According to PET-MAD-S 1.6 (machine-learned potential), ScAuS2 (#166) has a volume of 22.8 Å³ per atom.